Simulation summary

Within DFT-HSE06, Cl incorporated on the S sublattice (ClS) (site 1 of 2) in Nb2S (space group C2/m) (1 in 12) is found to have an electronic density of states near the Fermi level (within about 0.4 eV) of 0.439 states/eV per atom. Within DFT (LDA), Nb2TaGe6 (space group C222) is found to have an electronic density of states near the Fermi level (within about 0.4 eV) of 0.350 states/eV per atom.